Calculated properties

## reduced-density amorphous InGaZnO4 (ρ = 5.24 g cm⁻³), O atom (of a hydroxyl; neighbours Ga at 2.09 Å (which has 5 O), Ga at 2.10 Å (5 O), Zn at 2.15 Å (4 O); H at 0.968 Å; 0.97 Å from the defect) at interstitial H (charge +1; as a hydroxyl; nearest metals Ga at 2.4 Å, Ga at 2.5 Å, Ga at 2.5 Å, Ga at 2.6 Å and Zn at 2.8 Å)
HSE06 on r²SCAN geometries results
remark: such values missed their lab check; a learned potential made the glass
¹⁷O quadrupole coupling constant (C_Q): -6.01 MHz
EFG asymmetry parameter η: 0.67